Relaxed structures from a DFT study of an N vacancy near the interface of Si3N4 on the polar faces of Al0.25Ga0.75N

They can include metastable forms and reference structures, such as a clean host or a free molecule. Learned potentials proposed many of the starting structures, and made any amorphous part.

A periodic cell (Al40Ga110H42N291Si100, net moment 1 μB), relaxed in HSE06:
583
Lattice="11.0371 11.4701 0 -11.9201 11.4701 0 -0.3003 -0.2072 23.7841" pbc="T T T"
H -4.151 10.308 0.024
H 7.307 10.321 0.018
N 0.054 6.633 0.529
N -1.715 12.665 0.478
N 9.763 12.675 0.474
N -0.397 18.103 0.533
N -2.296 4.415 0.68
N -2.739 15.876 0.677
N 0.757 3.529 0.837
N 2.137 8.912 0.825
N -0.908 9.667 0.847
N -7.168 11.076 0.769
N 4.314 11.082 0.767
N -4.92 13.447 0.802
N 6.558 13.456 0.801
N -8.08 14.183 0.83
N 3.395 14.187 0.83
N 0.315 14.992 0.836
N -5.817 16.493 0.76
N 5.654 16.5 0.764
N 1.689 20.373 0.847
N -1.35 21.154 0.828
N 3.122 5.798 0.938
N -3.147 7.376 0.94
N -6.222 8.043 0.918
N 5.256 8.044 0.907
N -3.606 18.843 0.918
N -3.995 10.418 1.014
N 7.479 10.424 1.006
N -10.279 11.891 0.963
N 1.2 11.886 0.959
N 2.664 17.278 0.964
Ga -3.168 13.962 1.245
Ga 8.31 13.975 1.242
Ga 1.815 7.055 1.337
Al -2.214 10.96 1.335
Al 9.259 10.974 1.319
Ga -1.772 19.33 1.333
Al 0.412 1.686 1.359
Ga -0.514 4.886 1.401
Ga -3.638 5.578 1.444
Al 4.779 6.268 1.442
Ga -1.307 7.842 1.38
Al 0.845 10.188 1.423
Ga -5.373 11.74 1.421
Ga 6.105 11.749 1.42
Ga -8.55 12.364 1.435
Ga 2.927 12.365 1.434
Al -0.031 13.148 1.358
Ga -6.224 14.659 1.394
Ga 5.251 14.665 1.396
Ga -0.962 16.342 1.393
Ga -4.076 17.042 1.44
Ga 1.352 18.523 1.374
Al 0.403 21.663 1.425
Ga 2.587 4.095 1.45
Ga 6.998 8.634 1.541
Ga -7.569 9.329 1.496
Ga 3.912 9.333 1.486
Ga 2.142 15.566 1.457
Al 4.328 17.741 1.456
Ga -4.477 8.629 1.552
N 9.235 10.943 3.236
N 0.364 1.767 3.278
N -2.681 2.521 3.252
N -0.504 4.859 3.317
N 1.794 7.128 3.315
N -1.333 7.802 3.342
N 0.865 10.074 3.331
N -2.238 10.919 3.252
N -0.081 13.224 3.274
N -3.12 13.977 3.255
N -0.951 16.316 3.307
N -1.811 19.314 3.293
N 0.424 21.551 3.332
N 2.582 4.056 3.399
N -3.652 5.548 3.367
N -6.65 6.33 3.376
N 4.849 6.329 3.363
N 6.96 8.616 3.449
N -7.576 9.322 3.421
N 3.917 9.331 3.412
N -5.386 11.67 3.371
N 6.094 11.681 3.368
N -8.42 12.426 3.383
N 3.055 12.426 3.382
N -6.251 14.789 3.354
N 5.222 14.793 3.356
N 2.135 15.525 3.404
N -4.082 17.015 3.364
N 1.294 18.585 3.371
N -4.52 8.608 3.458
Ga -1.375 1.249 3.939
Ga -2.27 4.296 3.939
Al 3.064 5.831 3.892
Ga -10.23 11.924 3.914
Ga 1.248 11.912 3.915
Ga -1.816 12.699 3.947
Ga -4.917 13.478 3.925
Ga 6.561 13.489 3.924
Ga -2.71 15.75 3.949
Al 2.602 17.3 3.919
Ga -1.369 21.12 3.931
Ga 0.805 3.538 3.965
Ga -3.131 7.336 3.991
Al -6.257 8.078 4.017
Al 5.227 8.081 4.004
Al 2.157 8.859 3.97
Ga -0.919 9.616 3.957
Ga -4.019 10.428 3.976
Ga 7.46 10.439 3.967
Ga -7.128 11.143 4.035
Ga 4.354 11.149 4.029
Ga -8.011 14.227 3.984
Ga 3.463 14.226 3.987
Ga 0.364 14.988 3.964
Al -5.818 16.523 3.968
Al 5.649 16.527 3.976
Ga -0.471 18.077 3.992
Ga -3.582 18.811 3.975
Al 1.701 20.326 3.997
Ga 0.073 6.59 4.096
N 3.033 5.835 5.828
N 2.552 17.312 5.848
N -1.382 1.235 5.894
N 0.754 3.587 5.928
N -2.247 4.304 5.892
N -3.189 7.361 5.92
N -6.301 8.13 5.896
N 5.2 8.13 5.886
N -9.321 8.856 5.899
N 2.173 8.858 5.877
N -0.946 9.585 5.908
N -4.059 10.453 5.928
N 7.425 10.458 5.919
N -10.231 11.945 5.891
N 1.247 11.916 5.891
N -1.821 12.675 5.899
N -4.933 13.426 5.899
N 6.543 13.429 5.898
N -8.029 14.224 5.927
N 3.448 14.215 5.929
N 0.332 15.007 5.92
N -2.663 15.76 5.899
N -5.8 16.508 5.854
N 5.654 16.508 5.862
N -0.474 18.026 5.942
N -3.581 18.828 5.912
N -1.385 21.124 5.882
N -7.112 11.131 5.986
N 4.371 11.13 5.981
Al 1.783 7.101 6.423
Ga -2.725 2.495 6.511
Ga 2.567 4.056 6.515
Al -0.555 4.814 6.545
Ga -3.623 5.564 6.503
Ga 4.8 6.319 6.509
Ga -4.521 8.649 6.512
Ga 6.983 8.646 6.5
Al -7.592 9.367 6.524
Al 3.905 9.368 6.515
Ga 0.817 10.129 6.549
Ga -10.65 10.155 6.546
Ga 9.213 10.921 6.542
Al -5.373 11.683 6.534
Al 6.106 11.684 6.529
Ga -3.155 13.956 6.511
Ga -6.25 14.727 6.528
Ga 5.22 14.726 6.533
Ga 2.125 15.519 6.52
Al -0.936 16.267 6.522
Ga -4.036 17.023 6.495
Ga 4.325 17.79 6.516
Al 1.278 18.565 6.49
Ga -1.805 19.345 6.532
Ga 0.38 1.753 6.558
Ga -1.382 7.765 6.586
Ga -2.264 10.884 6.55
Ga -8.468 12.438 6.562
Ga 3.005 12.428 6.56
Ga -0.058 13.198 6.556
N 1.696 7.083 8.316
N -0.492 4.79 8.426
N -3.664 5.554 8.44
N 6.943 8.626 8.445
N -7.565 9.331 8.415
N 3.914 9.322 8.405
N -5.388 11.687 8.438
N 6.091 11.684 8.434
N -0.931 16.259 8.419
N -4.096 17.024 8.431
N 1.28 18.566 8.38
N 0.413 1.704 8.525
N -2.727 2.504 8.453
N 2.607 4.007 8.475
N -6.66 6.315 8.477
N 4.821 6.315 8.468
N -1.404 7.937 8.539
N -4.548 8.63 8.457
N -10.638 10.193 8.519
N 0.839 10.188 8.52
N -2.274 10.919 8.5
N 9.208 10.917 8.494
N -8.501 12.473 8.524
N 2.978 12.467 8.522
N -0.028 13.168 8.528
N -3.166 13.973 8.453
N -6.292 14.755 8.487
N 5.184 14.752 8.491
N 2.166 15.476 8.481
N -1.817 19.382 8.474
Ga -2.296 4.313 9.034
Ga -0.066 6.615 9.014
Ga -3.19 7.362 9.036
Al -6.267 8.09 9.033
Al 5.22 8.088 9.023
Ga -2.724 15.78 9.027
Al -5.816 16.502 9.048
Ga -0.484 18.072 9.024
Ga -3.609 18.829 9.014
Ga -1.395 1.238 9.108
Ga 0.844 3.515 9.132
Al -5.383 5.031 9.055
Ga 3.01 5.814 9.071
Ga -9.331 8.858 9.109
Ga 2.141 8.851 9.09
Ga -4.057 10.41 9.091
Ga 7.424 10.408 9.083
Ga -7.172 11.134 9.065
Ga 4.305 11.13 9.06
Ga -1.838 12.708 9.108
Ga -4.942 13.47 9.09
Ga 6.533 13.468 9.091
Al -8.024 14.229 9.099
Al 3.451 14.225 9.101
Ga 0.399 14.984 9.129
Ga 2.574 17.284 9.09
Ga -0.929 9.707 9.209
Al -10.206 11.925 9.165
Al 1.273 11.921 9.165
Ga -1.364 21.165 9.189
N -5.36 4.996 10.948
N -0.021 6.64 10.942
N -3.153 7.376 10.941
N -6.276 8.084 10.921
N 5.208 8.083 10.91
N -5.797 16.471 10.941
N -0.464 18.11 10.948
N -3.582 18.85 10.922
N -2.29 4.313 10.955
N 2.956 5.845 11.02
N 7.426 10.409 11.046
N -7.219 11.047 11.005
N 4.261 11.042 11.001
N -8.022 14.237 10.998
N 3.455 14.231 11.001
N -2.729 15.783 10.951
N 2.516 17.31 11.038
N -1.415 1.295 11.05
N 0.816 3.497 11.126
N -9.308 8.806 11.077
N 2.17 8.8 11.061
N -4.053 10.411 11.054
N -10.239 11.922 11.087
N 1.242 11.919 11.087
N -1.857 12.766 11.052
N 6.592 13.448 11.061
N -4.887 13.451 11.061
N 0.374 14.965 11.126
N -0.926 9.76 11.227
N -1.368 21.224 11.209
Ga -0.515 4.866 11.523
Ga 4.776 6.271 11.55
Ga -0.956 16.334 11.525
Al 0.349 1.708 11.645
Al -2.698 2.577 11.578
Ga -3.629 5.616 11.59
Ga -6.704 6.27 11.56
Ga -1.389 7.899 11.598
Ga -4.507 8.597 11.572
Ga 6.979 8.593 11.561
Al -7.56 9.265 11.603
Al 3.919 9.259 11.591
Ga -5.46 11.639 11.593
Ga 6.018 11.634 11.591
Al -0.092 13.176 11.644
Al -3.138 14.049 11.576
Ga -6.255 14.699 11.626
Ga 5.22 14.695 11.629
Ga -4.063 17.089 11.58
Ga -1.827 19.368 11.601
Al 1.661 7.07 11.671
Ga -8.45 12.437 11.702
Ga 3.029 12.433 11.702
Al 1.222 18.541 11.675
Ga 2.6 4.06 11.776
Ga -2.353 11.03 11.763
Ga 9.127 11.026 11.753
Ga 2.158 15.525 11.781
Ga -10.542 10.117 11.865
Ga 0.937 10.115 11.865
H 0.234 1.507 13.223
H -0.206 12.977 13.223
H -8.22 12.592 13.285
H 3.262 12.586 13.284
N -2.539 2.944 13.383
N 5.002 6.103 13.448
N 6.972 8.273 13.448
N -5.828 11.498 13.427
N 5.652 11.494 13.425
N -2.982 14.415 13.383
N -0.687 5.197 13.451
N -3.409 5.763 13.503
N -6.475 6.102 13.457
N 1.383 7.156 13.543
N -1.498 7.807 13.492
N -4.509 8.275 13.458
N 4.049 8.685 13.546
N -1.128 16.668 13.452
N -3.848 17.235 13.495
N 0.942 18.626 13.548
N -1.938 19.28 13.494
N -7.43 8.686 13.556
N 2.945 4.28 13.654
N -6.352 14.61 13.731
N 5.126 14.606 13.732
N 2.504 15.747 13.658
N -9.913 9.832 13.814
N 1.57 9.832 13.811
N -2.904 11.476 13.811
N 8.577 11.474 13.806
H -0.022 4.533 13.873
Si -2.33 4.563 13.931
H -7.224 9.618 13.949
H 4.255 9.619 13.935
H -5.382 14.865 13.944
H 6.096 14.861 13.943
Si -2.771 16.034 13.928
H -0.463 16.003 13.875
Si -3.092 7.407 14.008
Si -5.999 7.612 14.045
Si 5.481 7.612 14.037
Si -3.533 18.877 14.005
Si -0.224 6.839 14.112
Si -0.664 18.308 14.113
Si -7.375 16.123 14.212
Si 4.104 16.121 14.216
H 0.449 2.65 14.304
Si 2.376 8.345 14.31
H 0.008 14.12 14.305
Si 1.933 19.816 14.315
H -2.165 10.983 14.363
H 9.316 10.982 14.357
Si -4.528 11.196 14.491
Si 6.954 11.194 14.487
Si -6.312 12.826 14.457
Si 5.168 12.823 14.455
Si -3.081 13.198 14.569
Si 8.399 13.196 14.567
N 0.553 3.391 15.006
N 0.111 14.86 15.008
Si 2.172 3.908 15.122
Si -10.583 10.606 15.111
Si 0.897 10.605 15.108
Si 1.73 15.377 15.125
N -4.66 12.863 15.153
N 6.821 12.86 15.15
N -10.394 12.277 15.38
N 1.086 12.277 15.379
N -0.806 10.655 15.529
N -1.249 22.125 15.531
N -2.274 4.316 15.597
N -2.717 15.787 15.595
N 5.682 7.657 15.748
N -3.022 7.855 15.714
N -8.553 14.217 15.704
N 2.926 14.216 15.708
N -3.463 19.324 15.712
N -1.378 1.84 15.766
N -5.798 7.656 15.755
N -4.897 10.182 15.788
N 6.584 10.182 15.786
N -7.262 11.949 15.77
N 4.218 11.948 15.769
N -1.82 13.31 15.766
N -0.393 6.789 15.864
N -7.225 16.31 15.944
N 4.255 16.309 15.948
N -0.835 18.26 15.865
Si -0.861 3.461 16.025
N -8.678 8.049 16.006
N 2.804 8.049 16.002
Si -1.304 14.931 16.024
Si -0.097 0.811 16.136
Si -0.538 12.281 16.134
Si -8.897 12.657 16.143
Si 2.582 12.655 16.143
H -2.439 5.106 16.204
H -2.882 16.576 16.204
N 1.941 5.257 16.25
Si -4.451 8.592 16.289
Si 7.028 8.591 16.287
N 1.499 16.726 16.253
Si -1.679 7.584 16.747
Si -7.113 7.934 16.747
Si 4.368 7.934 16.742
N -10.2 10.024 16.748
N 1.28 10.023 16.745
Si -2.12 19.054 16.747
Si -6.214 10.871 16.777
Si 5.267 10.871 16.775
Si -7.391 14.82 16.84
Si 4.088 14.819 16.843
H -5.51 13.532 16.925
H 5.969 13.531 16.926
Si 0.486 5.754 17.004
Si 0.044 17.223 17.005
Si 3.433 5.4 17.053
Si -0.369 10.201 17.148
Si 2.992 16.869 17.056
Si -0.812 21.672 17.15
Si -8.975 9.165 17.446
Si 2.506 9.165 17.443
N -7.243 9.581 17.376
N 4.238 9.58 17.373
N -0.413 4.217 17.467
N -0.856 15.687 17.466
N -6.236 13.836 17.578
N 5.243 13.835 17.58
H -4.67 6.055 17.698
H -5.111 17.526 17.697
N -1.184 8.917 17.786
N -9.333 12.834 17.787
N 2.148 12.832 17.788
N -1.627 20.387 17.787
N -0.147 0.317 17.86
N -2.079 6.434 17.943
N 4.048 6.708 17.948
N -0.588 11.786 17.858
N -2.521 17.904 17.942
N -4.403 8.774 18.005
N 7.076 8.773 18.003
N -5.081 11.596 18.031
N 6.399 11.596 18.031
N 3.604 18.178 17.952
N 3.492 4.013 18.058
N 3.05 15.482 18.061
H -9.894 12.1 18.189
H 1.586 12.097 18.189
N 0.6 6.751 18.437
N 0.159 18.22 18.438
H -3.178 13.617 18.532
H 8.301 13.618 18.531
Si -3.55 5.998 18.651
Si -4.115 10.366 18.729
Si 7.364 10.366 18.728
Si -3.991 17.467 18.65
Si -9.247 14.207 18.796
Si 2.231 14.205 18.797
Si -1.417 3.896 18.905
Si -1.858 15.365 18.905
N -1.828 2.214 18.979
Si -6.02 12.756 19.008
Si 5.46 12.757 19.009
N -2.269 13.683 18.978
N -3.123 4.435 19.2
Si -0.912 6.519 19.227
N -9.373 8.849 19.183
N 2.109 8.849 19.181
N -3.565 15.904 19.198
Si -1.353 17.987 19.227
Si -1.115 0.689 19.276
Si -1.556 12.158 19.275
N -2.505 10.677 19.351
N 8.974 10.677 19.352
Si -1.373 9.302 19.485
Si -1.815 20.771 19.487
Si -4.98 8.13 19.567
Si 6.5 8.129 19.566
Si 4.271 6.284 19.669
Si 3.829 17.754 19.671
N 1.302 3.036 19.827
Si 1.601 7.27 19.783
N -6.942 11.41 19.809
N 4.538 11.411 19.809
N 0.86 14.504 19.826
Si 1.159 18.739 19.785
N -0.547 4.984 19.931
N -0.988 16.453 19.931
N -8.104 13.769 19.977
N 3.375 13.769 19.978
N -6.498 16.381 20.026
N 4.98 16.381 20.028
N 2.561 5.866 20.123
N -3.983 6.866 20.101
N -6.586 7.931 20.118
N 4.893 7.93 20.117
N 2.119 17.335 20.125
N -4.423 18.336 20.1
N -1.586 7.78 20.169
N -4.84 9.758 20.169
N 6.639 9.757 20.168
N -5.523 13.959 20.222
N 5.956 13.96 20.224
N -2.025 19.248 20.169
Si -4.373 4.06 20.296
Si -4.814 15.527 20.293
N -0.026 9.893 20.433
Si -9.762 10.067 20.422
Si 1.719 10.067 20.42
N -9.783 11.794 20.358
N 1.697 11.793 20.358
N -0.47 21.364 20.436
Si 1.125 4.664 20.467
Si 0.684 16.132 20.468
Si 4.784 9.745 20.649
Si -7.025 14.842 20.61
Si 4.453 14.843 20.612
Si -6.696 9.745 20.65
Si -8.15 12.206 20.653
Si 3.33 12.207 20.653
Si 1.129 1.605 20.907
Si 0.687 13.073 20.906
N -0.489 0.939 20.999
H -0.384 10.704 20.951
N -0.93 12.406 20.998
H -0.827 22.177 20.952
Si -2.789 7.378 21.32
H 0.148 8.225 21.345
Si -3.229 18.846 21.319
H -0.294 19.693 21.348
N 0.694 7.366 21.395
N 0.253 18.835 21.398
N -8.339 9.893 21.516
N 3.142 9.894 21.515
Si -4.219 10.093 21.768
Si 7.263 10.094 21.765
N -4.13 4.326 22.035
N -3.545 11.746 22.022
N 7.936 11.747 22.022
N -4.569 15.793 22.031
N 0.772 4.832 22.18
N -1.935 6.033 22.213
N -3.283 8.743 22.179
N 8.198 8.743 22.175
N 0.331 16.299 22.182
N -2.375 17.5 22.213
N -5.948 10.151 22.252
N 5.533 10.152 22.251
H -4.349 12.296 22.34
H 7.13 12.297 22.337
N -7.853 12.412 22.33
N 3.628 12.414 22.329
N -7.408 15.113 22.267
N 4.068 15.117 22.268
Si -1.664 1.257 22.378
N 1.668 2.3 22.396
N -1.369 3.037 22.384
H -6.014 6.142 22.395
H 5.467 6.137 22.392
Si -2.106 12.72 22.379
N 1.228 13.768 22.395
N -1.809 14.501 22.385
Si -0.169 6.242 22.491
Si -0.609 17.71 22.492
Si -2.519 4.409 22.69
Si -2.959 15.873 22.688
Si -7.426 10.829 22.803
Si 4.055 10.833 22.802
Si -6.152 16.218 22.79
Si 5.323 16.223 22.793
Si 0.369 3.354 22.897
Si -8.496 13.884 22.894
Si 2.982 13.885 22.894
Si -0.071 14.818 22.896
H 1.907 8.717 23.589
H -1.27 9.423 23.61
H 1.456 20.155 23.612
H -1.697 20.93 23.59
H -3.481 7.34 23.715
H -6.49 7.888 23.684
H 4.988 7.889 23.672
H -3.96 18.797 23.693
